First-principles data

At the GGA-PBEsol level, Ni-site Mo at the [1-10] symmetric tilt Σ3 (112) grain boundary in CsCl-type NiAl (one impurity atom per 0.80 nm²) (remark: not checked against measurements) shows an E_seg at the most stable segregation site, relative to a substitutional site in bulk NiAl (negative if bound) of -0.33 eV.
At the r²SCAN level, Ru substituting for Al at the coincidence interface of NiAl(110) with N-terminated wurtzite AlN(000-1) (substituting on the most open Al site, one solute atom per 0.93 nm², matched at 8:11 surface cells, rotated by 12.4°, AlN strained by 3.7% and -2.7%) (remark: not checked against measurements; an idealized interface, with no sites tried inside the AlN) shows an energy of the segregated solute minus that of the solute on a substitutional site in bulk NiAl of 0.78 eV.
According to RPBE+D4, Ru substituting for Ni at the coincidence interface of NiAl(110) with two sheets of graphene (one solute atom per 1.04 nm², matched at 9:20 surface cells, rotated by 30°, graphene strained by 0.8% and -1.2%) (remark: not checked against measurements; an idealized interface, with no sites tried inside the graphene) has an E_seg at the most stable segregation site, relative to a substitutional site in bulk NiAl (negative if bound) of 0.08 eV.